Simulation summary

Within HSEsol, the (100) surface of SrPd2Sb2 in P4/nmm (11.6 Å film) is found to have a calculated band gap of 0.0 eV. As measured, bulk SrPd2Sb2 (CaBe2Ge2 type, P4/nmm) has a band gap of 0 eV (a metal, no gap).
La2Cu6P3 in P-62m was studied in PBEsol, where its density of states within about 0.4 eV of the Fermi level equals 0.405 states/eV per atom, its shear modulus (Hill average) equals 59.49 GPa, its Young's modulus (Hill average) equals 153.0 GPa, its elastic constant C11 equals 192.9 GPa, its elastic constant C12 equals 87.58 GPa and its elastic constant C13 equals 74.51 GPa.
Within r²SCAN, a neutral vacant O site (Va_O) in rhombohedral AlZr6O in R-3, rhombohedral (periodic cell with 32 atoms) is found to have a mean outward shift of the defect site's first shell of neighbours of -0.032 Å and a largest shift of a host atom of 0.041 Å.
A slab model of the (010) surface of gallium (slab thickness of about 12 Å) was studied in optPBE-vdW, where its work function equals 4.4 eV.
The (101) surface of BaSr2Fe2O6 in I4/mmm (3.8 Å film) was studied in r²SCAN (remark: not the ground state), where its electron affinity equals 2.7 eV.
Within r2SCAN+rVV10, cubic IrFeRuSi in F-43m, cubic is found to have a density of states within about 0.2 eV of the Fermi level of 0.529 states/eV per atom, a mean Fermi velocity of 2.762 10⁵ m/s, a spin polarisation near the Fermi level of -65.21 % and a largest spin moment on one atom of 3.330 μB.
A substitutional Ti impurity at the vanadium site (Ti_V) in scheelite-type yttrium orthovanadate in I4_1/a, tetragonal (1 of 4 replaced) was studied in PBEsol+SOC, where its net spin moment of the cell equals 0.997 μB, its largest spin moment on one atom equals 0.144 μB and its largest orbital moment on one atom, in size equals 0.001 μB.
A substitutional Ag impurity at the Rh site (Ag_Rh) (site 1 of 2) in hexagonal Rh2Sr in P6_3/mmc, hexagonal (with 4.17% silver) was studied in r²SCAN, where its lattice constant a equals 5.431 Å, its lattice constant c equals 8.976 Å, its mean distance from the doped site to its 6 nearest neighbours equals 2.833 Å and its change in volume per atom equals 0.862 %.
A substitutional Sb impurity at the Ge site (Sb_Ge) (site 2 of 3) in monoclinic Sn2Ge3 in C2/m, monoclinic (1 of 18 replaced) was studied in HSE06, where its density of states within about 0.4 eV of the Fermi level equals 0.153 states/eV per atom.
tetragonal Al2ZnMgIr4 in I4/mmm, tetragonal was studied in r²SCAN, where its volume equals 14 Å³/atom.
orthorhombic SrHN (001) in Cmcm, orthorhombic (thickness t = 16.3 Å) was studied in HSE06, where its surface energy equals 0.3 J/m2.
A neutral Ta-on-V antisite (site 2 of 2) in Ta2WV3C6 in C2/m (24-atom cell) was studied in mBEEF, where its density of states within about 0.4 eV of the Fermi level equals 0.408 states/eV per atom.
triclinic SeS7 in P1, triclinic was studied in r2SCAN+D3(BJ), where its hole mass (harmonic mean over directions) equals 0.903 m_e and its energy of mixing from Se and S in the C2221 structure equals 7.738 meV/atom.
Within PBEsol, the (10-11) surface of Fe3Ge2 in R-3m (8.3 Å film) is found to have a surface energy of 1.7 J/m2.
A substitutional C impurity at the P site (C_P) (next to 1 Al and 3 Ga) in monoclinic AlGa7N6P2 in Cm, monoclinic (1 of 4 replaced) was studied in PBEsol+D3(BJ) (remark: doubtful: it includes the strain energy of another functional's geometry), where its substitution energy equals 0.9 eV.
A neutral Nb vacancy in AlNbO4 in C2/c (24-atom cell) was studied in r2SCAN+D3(BJ), where its net spin moment of the cell equals 5 μB and its largest spin moment on one atom equals 0.907 μB.